Simulation summary

Calculations on the (001) surface of epsilon-Ti2N (P42/mnm) (4.6 Å film) with DFT (PBE) yield an average nearest-neighbour interatomic distance of 1.966 Å, a height difference between the highest and lowest nuclei in the film of 3.106 Å and a separation of the closest pair of atoms of 1.911 Å.
With PBEsol+D3, we obtain for a (010) slab of NaLiAl2Se4 (C222_1) (t_film = 9.6 Å) a calculated E_gap of 1.14 eV.